First-principles data

Crystal; Space group; Theory; Remark; Enthalpy of formation [eV/atom]
Zr₃CoPtNiAl₃; P6̄, #174; HSE06; doubtful: it includes the strain energy of another functional's geometry; -0.80
YPb₂NbO₆; C2/m, #12; SevenNet-0 (machine-learned potential); -; -2.28
Mg2Sc2Cu3Zn; P-4m2; r2SCAN+SOC; -; -0.24
Zr4C2AsSe; P-6m2; PBEsol; -; -1.20